Crystal; Space group; Theory; Result
RaPdO3; P63/mmc; r2SCAN; "4d-projected electron count per Pd site in the occupied bands 7.9; occupied Pd 4d band center relative to the valence band maximum -3.98 eV; 2p-projected electron count per O site in the occupied bands 5.0; occupied O 2p band center relative to the valence band maximum -2.74 eV"
TiCuZn; P-6m2; r2SCAN; "3d-projected electron count per Ti site in the occupied bands 3.2; centre of gravity of the occupied Ti 3d states with respect to the Fermi energy -1.66 eV; 3d-projected electron count per Cu site in the occupied bands 9.7; centre of gravity of the occupied Cu 3d states with respect to the Fermi energy -3.48 eV; 3d-projected electron count per Zn site in the occupied bands 9.9; centre of gravity of the occupied Zn 3d states with respect to the Fermi energy -7.64 eV"
CsC3ON3; P21/c; r2SCAN shifted to the HSE06 gap; "direct absorption edge (α = 1 μm⁻¹) 3.85 eV; theoretical optical absorption onset relative to Eg 0.09 eV; direct absorption edge (α = 10 μm⁻¹) 3.90 eV; α_direct at λ = 589 nm 0.00 per μm; ideal solar conversion efficiency of a 0.5 micron thick PV cell without phonon-assisted absorption 0.2 %"
Y2ScMgN; P4/mmm; r2SCAN; "elastic stiffness constant C11 149 GPa; elastic stiffness constant C12 26.9 GPa; elastic stiffness constant C13 58.4 GPa; elastic stiffness constant C33 150 GPa; elastic stiffness constant C44 71.9 GPa; elastic stiffness constant C66 55.1 GPa"
BaLa5Sn3; P63/mcm; r2SCAN; "mean net atomic charge of Ba from Bader analysis 0.87 e; mean net atomic charge of La from Bader analysis 0.97 e; mean net atomic charge of Sn from Bader analysis -1.90 e"
SrPd12B6; R-3m; r2SCAN; theoretical E_gap 0.0 eV
BaAuGe; P213; r2SCAN; "solar absorptance at zero transmittance 54 %; VLT (10 nm film) 35 %; average imaginary part of the interband relative permittivity (800–2500 nm) 26"
Ca4YS5; I4/mmm; r2SCAN; "mean net atomic charge of Ca from Bader analysis 1.49 e; mean net atomic charge of Y from Bader analysis 1.83 e; mean net atomic charge of S from Bader analysis -1.56 e"
LaAgGeTe3; P21/m; r2SCAN+rVV10; energy spacing of the two uppermost valence bands 0.14 eV
CuCd2F6; P42/mnm; r2SCAN+U; "avg. Bader vol. (Cu) 9.0 Å³; avg. Bader vol. (Cd) 14.5 Å³; avg. Bader vol. (F) 14.3 Å³"
Cs2RbMgF5; Immm; r2SCAN shifted to the HSE06 gap; "refractive index at 589 nm for light polarized along a 1.52; refractive index nb at 589 nm 1.50; index of refraction for c-polarized light (589 nm) 1.50"
PS5Cl; P1; r2SCAN+rVV10; "P–S nearest-neighbor distance 1.92 Å; shortest S–S distance 2.04 Å; P–Cl nearest-neighbor distance 2.05 Å"
SrPd5Sb3; Cmcm; r2SCAN; formation enthalpy -0.6 eV atom⁻¹
Tb3NTe3; P21/c; r2SCAN+rVV10; "5d-projected electron count per Tb site in the occupied bands 1.8; occupied Tb 5d band center relative to the valence band maximum -2.75 eV; 2p-projected electron count per N site in the occupied bands 4.0; occupied N 2p band center relative to the valence band maximum -2.66 eV; 5s-projected electron count per Te site in the occupied bands 1.7; occupied Te 5s band center relative to the valence band maximum -10.62 eV"
RhIrZnSn; F-43m; r2SCAN; "plasma frequency 5.01 eV; rms Fermi velocity ⟨v_F²⟩^(1/2) 5.35 ×10⁵ m/s; ρλ 14.3 ×10⁻¹⁶ Ω m²"
Ba2TiAs3; Cmcm; r2SCAN+rVV10; magnetic moment per atom 0.0 μB per atom
CrFe4Co10Ge5; R-3m; r2SCAN; "3d-projected electron count per Cr site in the occupied bands 5.2; centre of gravity of the occupied Cr 3d states with respect to the Fermi energy -2.07 eV; 3d-projected electron count per Fe site in the occupied bands 6.6; centre of gravity of the occupied Fe 3d states with respect to the Fermi energy -3.77 eV; 3d-projected electron count per Co site in the occupied bands 7.9; centre of gravity of the occupied Co 3d states with respect to the Fermi energy -2.59 eV"
SrNpVO6; P312; r2SCAN; conduction-band effective mass 3.10 mₑ
CsCo(SO4)2; P-1; r2SCAN+U; "elastic stiffness constant C45 -1.6 GPa; elastic stiffness constant C46 3.7 GPa; elastic stiffness constant C56 2.9 GPa"
Rh2MoIn; P4/mmm; r2SCAN; bulk modulus B 216 GPa
CaAuZnGe2; I-4m2; r2SCAN; density of states at the Fermi level 0.20 per eV per atom
Sr2PtO4; I41/acd; r2SCAN; V/N 14 Å^3/atom
MgCr2O2(PO4)2; P1; r2SCAN+U; "elastic stiffness constant C44 99.2 GPa; elastic stiffness constant C55 79.1 GPa; elastic stiffness constant C66 45.8 GPa; elastic stiffness constant C14 13.0 GPa; elastic stiffness constant C15 -1.6 GPa; elastic stiffness constant C16 -8.2 GPa"
Zr2AtBr5; Amm2; r2SCAN+rVV10; "c-axis electron effective mass 0.99 mₑ; electron effective mass along the b axis 1.5 mₑ; a-axis electron effective mass 3.3 mₑ"